Calculated properties

Formula; Symmetry; Method; Enthalpy of formation [eV/atom]
Zr2Ru; I4/mcm; DFT (r2SCAN); -0.40